Calculated properties

cyclo[CH2CH2CH2CHCH2CH2CHCH] adsorbed on Ru(0001) by r2SCAN+rVV10//rev-vdW-DF2 (remark: the same calculation in rev-vdW-DF2 missed its lab check) → E_form using CH4 gas and H2 gas as references 6.02 eV